First-principles data

Task: estimate the GGA-PBEsol result for TiMnCo2 (P4/mmm) (remark: doubtful: the cell and its end members may not have kept one structure).
Answer: ΔE_mix vs. Pm3̄m TiCo and Pm3̄m MnCo -78.50 meV per atom